ordered Cd$_{0.5}$Zn$_{0.5}$Se$_{0.5}$Te$_{0.5}$ (space group R3m) / HSE06 hybrid DFT / calculated VBM–CBM gap 1.7 eV
ordered Mo$_{0.5}$W$_{0.5}$SeTe (space group P$\bar{6}$m2), (1,1) superlattice / DFT (PBE) / calculated VBM–CBM gap 0.5 eV